Simulation summary

- CaZnSi (P63/mmc), (11-20) surface, 4.2 Å film: DFT-LDA work function 3.1 eV
- Ta2W3C5 (P-6m2), Nb substitutional on Ta, with 12.5% niobium: hybrid DFT (HSE06) density of states within about 0.4 eV of the Fermi level 0.322 states/eV per atom
- CsFe2Se3 (Cmcm), (110)-oriented surface, thickness t = 14.8 Å: DFT (r2SCAN) density of states within about 0.2 eV of the Fermi level 0.442 states/eV per atom, spin polarisation near the Fermi level 89.70 %, largest spin moment on one atom 2.341 μB
- LaGe (Pnma), Ga substitutional on Ge, with 12.5% gallium: DFT (PBEsol) density of states within about 0.4 eV of the Fermi level 0.816 states/eV per atom
- Sc2AgAl2 (P4/mbm), Pt substitutional on Ag, 1-in-6 replacement: DFT (r2SCAN) lattice constant a 6.701 Å, lattice constant c 4.326 Å, mean distance from the doped site to its 4 nearest neighbours 2.550 Å, change in volume per atom -0.952 %
- W2IrRh3Al2 (I4mm): DFT-LDA formation energy -0.6 eV per atom
- ZrSnS4, neutral S on the Sn site in a sheet, cell size N_atoms = 36: HSE12s (remark: doubtful) electron affinity 5.3 eV
- SnSi6 (C2/m), neutral Si vacancy (site 2 of 6), cell size N_atoms = 42: DFT (PBEsol) (remark: doubtful) net spin moment of the cell 0.157 μB, largest spin moment on one atom 0.023 μB
- MoWFe6Si4 (I4/mmm): SevenNet-l3i5 (machine-learned potential) bulk modulus 210 GPa
- V2AlC MAX phase (P63/mmc), Br substituting for C, 1 in 8: MACE-MPA-0 (machine-learned potential) substitution energy 4.8 eV
- BeHg5Te6 (Cm), (010)-oriented surface, thickness t = 20.2 Å: SCAN+rVV10 calculated smallest direct gap 0.323 eV
- HfZrS2Se2 (C2/m), atomically thin sheet, 3-layer slab: HSE06+D3(BJ) electron affinity 5.0 eV